First-principles data

ErTaC2 (R-3m) was studied in r2SCAN, where its mass per unit volume equals 12.03 g cm⁻³, its E_hull (compound itself excluded from the hull) equals -67 meV/atom and its DOS(E_F) equals 0.14 per eV per atom.
Within r2SCAN, Ti3Si (P4_2/n) (NM calculation) is found to have a ΔH_f of -0.52 eV/atom.
A (1 0 3)-oriented surface of SmPd2Ga2 (I4/mmm) (slab: large) was studied in r2SCAN, where its ΔE_CO* (r2SCAN) equals -1.22 eV.
Within r²SCAN+rVV10, Sn5Te7 (C2/m) is found to have a rigidity modulus of 13 GPa and an E-modulus of 35 GPa.